Compound	Space group	System	Functional	Calculated band gap [eV]
Ta2AlScO8	Cmmm, no. 65	-	HSE06	4.01
V3C	Pnma, no. 62	(100) facet, 8.2 Å film	HSE06	0.00
Co3Rh	P4/mmm, no. 123	-	N12	0.00
Hf3Ta3W2C8	P2/m	-	HSE06	0.00